First-principles data

Formula & Symmetry & Case & Theory & Remark & Result \\
\hline
gas-phase abstraction Ni(EtCp)2 + H → Ni(cyclo[C(CH2CH2)CHCHCHCH])(EtCp) + H2 & - & - & transition-state theory with Eckart tunneling on PW6B95-D3(BJ)//ωB97X-D3(BJ) & not checked against measurements; spin-contaminated; part of the path wasn't followed, so the barrier may be higher & log10 k at 100 °C (high-pressure limit, k in cm³ molecule⁻¹ s⁻¹) -15.5; log10 k at 200 °C (high-pressure limit, k in cm³ molecule⁻¹ s⁻¹) -14.7; log10 k at 300 °C (high-pressure limit, k in cm³ molecule⁻¹ s⁻¹) -14.0; log10 k at 400 °C (high-pressure limit, k in cm³ molecule⁻¹ s⁻¹) -13.5 \\
amorphous InGaZnO4 of low density (5.53 g/cm³) & - & Ga atom (bonded to 4 O; 2.66 Å from the defect) at an O vacancy holding one H (charge +1; as H on metal; the missing O was bonded to 1 In, 1 Ga and 1 Zn; nearest metals Zn at 1.9 Å, In at 2.1 Å, Ga at 2.7 Å, Zn at 3.4 Å and Zn at 3.4 Å) & r²SCAN & not checked against measurements; a learned potential made the glass; includes a lasting rearrangement of the glass; without the cell's charged background, about 0.2 eV higher per unit of positive charge; with the core hole its sign may differ & Ga 1s binding energy shift without final-state effects, relative to the Ga average in the defect-free film 0.28 eV; Ga 1s binding energy shift without final-state effects, relative to the same atom in the absence of the defect 0.23 eV \\
clean, distorted cubic TaN(100) surface & - & N atom (in C2H6N; bonded to 2 C, and to Ta of the surface) of reacted SiMe3(NMe2) (split into C3H9Si (on N) and C2H6N (on Ta)), adsorption density 0.65 nm⁻² & r²SCAN ΔSCF on r²SCAN+rVV10 geometries & its lab check passed, but had no case like this; the thin slab distorts; the surface is metastable, as it has a lower form; the slab is probably too thin, so it may be 0.4 eV off; other products may be lower & Fermi-referenced N 1s XPS binding energy calibrated to a single measured peak 398.15 eV; nitrogen 1s core-electron binding energy shift (ΔCEBE) from the same level in the substrate -0.28 eV; initial-state component of the N 1s binding energy shift with respect to the substrate line -1.53 eV; core-hole screening contribution to the N 1s BE shift relative to the substrate signal 1.25 eV \\
zinc tin oxide Zn$_{2}$SnO$_{4}$ & P4$_{1}$22 & substitutional Pb impurity at the Zn site (Pb$_{\mathrm{Zn}}$), 4c site, 4-fold coordinated by oxygen, average site–O distance 1.99 Å & G0W0 from r²SCAN + r²SCAN relaxation energies & spin-orbit coupling matters here, and is left out; the host's gap may be too narrow; not converged with the cell's size; not checked against measurements & transition level ε(+2/+1) measured from the VBM 1.71 eV; transition level ε(+1/0) measured from the VBM 2.11 eV \\
one adsorbed W atom on an Rh(111) substrate & - & non-reacted adsorption configuration & r²SCAN+rVV10 & this method missed its lab check; the slab's magnetism may be an artefact & binding energy relative to the free atom (positive = bound) 6.37 eV \\
La atom inserted into amorphous Ga$_{2}$O$_{3}$ & - & averaged over the lowest-energy site in each cell & r²SCAN+rVV10 on r²SCAN geometries & not checked against measurements; a learned potential made the glass; a charge between them is left out, as it didn't stay on the guest & transition level ε(+3/+1) measured from the VBM 2.14 eV \\
aqueous-phase Ge–Si bond scission in the SiGe cluster model GeH$_{2}$(SiH$_{3}$)-SiH$_{3}$ by HF in the presence of HCl & - & microsolvated by 3 additional H2O, c(preassociated etchant) = 1 mol/L, direct path without an adduct & PBE0-D3(BJ)/SMD//B3LYP-D4 & this method missed its lab check; ωB97M-V's barriers for Ge and SiGe are far above those from measured etch rates & ΔG‡(25 °C, largest rise from reactants or any earlier minimum) 170.7 kJ mol⁻¹; base-10 logarithm of the per-bond Eyring rate in s⁻¹ at 25 °C and a pre-associated etchant concentration of 1 mol L⁻¹ -17.1 \\
dissociation step *CH$_{3}$N(CH)NH$_{2}$ → *CH$_{3}$NCH + *NH$_{2}$ on the (0001) facet of Ru & - & - & rev-vdW-DF2 & not checked against measurements & reaction energy relative to isolated adsorbed species, without coadsorbate interactions -1.66 eV \\
gaseous SiF(OEt) & - & name: ethoxofluorosilicon & ωB97M-V without VV10//ωB97X-D3(BJ) & - & dipole moment 1.50 D \\
NiAl & Pm-3m & randomly placed interstitial C atoms, 2.8 per 100 lattice sites, begun on the site that a learned potential chose & PBEsol & the interstitials may not be on their most stable site; many interstitials left their starting site & N(E$_{F}$) 0.37 states/(eV atom) \\
gaseous IrOCl & - & name: chlorooxoiridium & ωB97M-V without VV10//ωB97X-D3(BJ) & - & dipole moment 1.00 D \\
Pd single atom + V_S(top) + V_S(bottom), nearest pair, in free-standing 1T-PtS$_{2}$ monolayer & - & - & HSE06+rVV10 on r²SCAN+rVV10 geometries & the same calculation in r2SCAN+rVV10 missed its lab check; the empty opening is metastable & binding energy at the most stable site, relative to the free atom (positive = bound) 4.21 eV; penetration transition-state energy vs. free atom -1.65 eV; energy relative to an adatom on the pristine sheet at its deepest site -2.09 eV; energy of the penetration transition state referenced to the adatom on the pristine sheet 0.48 eV \\
Bi-substitutional Sn in freestanding ML BiOCl & - & - & r²SCAN+rVV10 + SOC & one charge is never the lowest in HSE06 (negative U); such values missed their lab check & transition level ε(+1/0) measured from the VBM 1.95 eV; transition level ε(+1/0) measured down from the CBM 0.90 eV; vacuum-referenced (+1/0) charge transition level -5.79 eV; transition level ε(0/-1) measured from the VBM 1.56 eV; transition level ε(0/-1) measured down from the CBM 1.29 eV; vacuum-referenced (0/-1) charge transition level -6.18 eV \\
SiO$_{2}$ (amorphous, surface OH: 4.1 nm⁻²) & - & band of the O-H stretch of hydrogen-bonded OH bonded to Si (the lower in wavenumber of 2 such; one mode per cell) at the reacting site after the step O-H* + SiH3(NiPr2) → O-SiH3* + HNiPr2, A$_{cell}$ = 1.5 nm² & rev-vdW-DF2 & not checked against measurements; one small patch, and a learned potential made the glass; the product may have lower forms & IR intensity per cell from the dynamic dipole normal to the surface 0.0 km/mol \\
wz-AlN with Ge and compensating vacancies on 6.25% and 2.08% of the cation lattice sites, respectively & - & 0 GPa, Al$_{44}$Ge$_{3}$N$_{48}$ quasirandom supercell, single configuration, one polar domain & LDA & the same calculation in r2SCAN+rVV10 missed its lab check & piezoelectric strain coefficient d$_{33}$ 6.6 pm/V; piezoelectric strain coefficient d$_{31}$ -2.8 pm/V; piezoelectric strain coefficient d$_{15}$ -3.2 pm/V; d$_{33,f}$ with in-plane substrate clamping, along c 4.86 pm/V \\
platinum silver silicide Pt$_{5}$AgSi & P4/mmm & structure optimized with r2SCAN & r²SCAN + Boltzmann transport with a constant relaxation time & this method missed its lab check on Hall coefficients for a constant mean free path; the mean Hall coefficient's sign depends on the scattering that is assumed; may not be converged & ordinary R$_{H}$ (B ∥ a, B → 0, 295 K) -0.541 ×10⁻¹⁰ m³/C; initial slope dρ_H/dB of the ordinary Hall resistivity at 295 K for B ∥ c (negative if electron-like) -1.36 ×10⁻¹⁰ m³/C; direction-averaged ordinary low-field Hall coefficient R$_{H}$ at 295 K (negative for electrons) -0.815 ×10⁻¹⁰ m³/C \\
SiO$_{2}$ on strained Si$_{0.75}$Ge$_{0.25}$(001), lattice-matched in-plane to Si & - & Si dangling bond (backed by two Si and one Ge, a model of the Pb1 centre) near the interface, 1.0 Å into the Si0.75Ge0.25 from interface 1, total charge +1, reaction: Si-H + H in a bond of the channel → bare Si + H2 & r²SCAN + harmonic transition-state theory & one path at one site in one model; an end point may not be fully relaxed; the reactants have a lower arrangement; only H's modes are counted; no tunnelling; the same calculation in HSE06 missed its lab check & hydrogen/deuterium rate ratio of the forward reaction at 125 °C 2.0; hydrogen/deuterium rate ratio of the forward reaction at 400 °C 1.7 \\
TiCl4 adsorbed on bare bixbyite In2O3(111) & - & coverage 0.56 per nm², intact & r²SCAN+rVV10 & partly dissociated, with a bond stretched by over 18%; at best metastable, as a reacted form is lower in r2SCAN+rVV10; a bond of the surface opens & net QTAIM charge of the adsorbate -0.28 e; vacuum energy level shift on adsorption 0.55 eV \\
the aqueous cleavage of the Si-Ge bond of SiH2(GeH3)-GeH3 (a cluster model of SiGe) by water (helped by F⁻) & - & 3 further explicit waters, etchant at 1 mol/L, an alternative to the lowest path found, associative path & ωB97M-V/SMD//B3LYP-D4 & this method missed its lab check; rough, as a constrained structure stands in for a saddle; ωB97M-V's barriers for Ge and SiGe are far above those from measured etch rates & ΔG‡(25 °C, largest rise from reactants or any earlier minimum) 89.4 kJ mol⁻¹ \\
amorphous HfO$_{2}$ with 6.7 OH per 100 Å² of surface & - & reaction O-H* + Ru(EtCp)2 → O-Ru(EtCp)* + EtCpH (Ru(EtCp)2 = bis(ethylcyclopentadienyl)ruthenium) at a full inhibitor layer of butylphosphonic acid (bound by BuPO3H2 + OH* → PC4H10O3* + H2O; 3.3 per nm²), 1.19 nm² surface unit cell, gas-phase pressure of 10 Pa & transition-state theory on optB88-vdW//r²SCAN+rVV10 & not checked against measurements; one patch of a glass that a learned potential made; with estimated vibrations & log10 of the net rate per site in s⁻¹ at 150 °C, for this reaction in the absence of competing ones -31.1; log10 of the net rate per site in s⁻¹ at 250 °C, for this reaction in the absence of competing ones -25.5; log10 of the net rate per site in s⁻¹ at 350 °C, for this reaction in the absence of competing ones -21.7 \\
gaseous InHF2 & - & - & ωB97M-V//r²SCAN+rVV10 & only r2SCAN+rVV10 has a lab check's verdict & energy change on forming the dimer from two monomers, per dimer -2.14 eV \\
fifth transition state in the aqueous cleavage of the Sn-O bond of Sn(CH3)(OH)2-OSn(OH)2CH3 (a cluster model of a tin-oxo resist) by two HF & - & 3 further explicit waters, etchant at 1 mol/L, its parts already together, a path on which the metal first binds the new group; at this point: Sn-O breaks & B3LYP-D4/C-PCM & - & Sn-O bond distance (bond to the leaving group) 3.127 Å; imaginary frequency magnitude 54 cm^-1 \\
the gas-phase dissociative electron attachment e⁻ + HfO(OH)2 → HfO(OH) + OH⁻ & - & - & B2GP-PLYP-D3(BJ)//ωB97X-D3(BJ) & not checked against measurements & thermochemical threshold E$_{th}$(0 K) 3.39 eV \\
D022 TaNi$_{3}$ & - & - & r²SCAN & not checked against measurements & open Fermi surface sheets as a percentage of total Fermi surface area 92 %; closed hole pocket share of the Fermi surface area 8 % \\